Computed values

With r²SCAN, we obtain for an O atom (neighbours Ga at 1.91 Å (which has 4 O), In at 2.20 Å (4 O), In at 2.22 Å (6 O), In at 2.25 Å (5 O); 2.92 Å from the defect) at an O vacancy holding two H (charge 0; as two H on metals; the missing O was bonded to 3 Ga; nearest metals Ga at 1.6 Å, Ga at 2.1 Å, Ga at 2.8 Å, Ga at 2.9 Å and Zn at 3.3 Å) in amorphous InGaZnO4 (cooled at 3 K/ps) (remark: such values missed their lab check; a learned potential made the glass; includes a lasting rearrangement of the glass; the sign means little, as η is near 1) a ¹⁷O quadrupole coupling constant (C_Q) of 2.51 MHz and a quadrupolar asymmetry parameter η_Q of 0.99.